(100) Fe$_{3}$Pt$_{4}$Ni$_{2}$ surface (space group C2/m), film thickness 15.7 Å | r2SCAN+rVV10 (remark: doubtful: it includes the strain energy of another functional's geometry) | surface energy γ 2.5 J/m²
(110) ordered PdGe$_{0.5}$Si$_{0.5}$ surface (space group P4mm), film thickness 14.5 Å | HISS | electronic DOS in a window of about ±0.2 eV centered on the Fermi energy 0.184 states/eV per atom
K4Ta3NbO12 (space group R-3m) | r2SCAN+rVV10+SOC | calculated maximum gap around the Fermi energy 2.309 eV | calculated highest occupied to lowest unoccupied eigenvalue gap 2.309 eV
Pd3Ni2 (space group C2/c) | DFT-r2SCAN | degree of spin polarisation around E$_{F}$ -72.34 % | maximum local spin moment 1.066 Bohr magnetons
ScPdP (space group P31m) | DFT-r2SCAN | a-axis length 6.600 angstrom | c-axis lattice parameter 3.780 angstrom
TaNb$_{2}$Mo$_{2}$W (space group C2/m) | DFT-r2SCAN | electronic DOS in a window of about ±0.4 eV centered on the Fermi energy 0.704 states/eV per atom | E$_{mix}$ (ref. TaNb$_{2}$Mo$_{3}$ and TaNb$_{2}$W$_{3}$, both P2/m) -0.701 meV atom⁻¹
Hf$_{3}$GeCN (space group P-3m1), Al$_{\mathrm{Ge}}$, 1 out of 6 | r2SCAN+D3(BJ) | substitutional energy 0.3 eV
(010) cadmium telluride surface (space group Pbca), film thickness 13.8 Å | HLE17 | electron affinity 4.8 eV [observed: CdTe (zinc blende, F-43m): electron affinity = 4.28 eV (300 K)]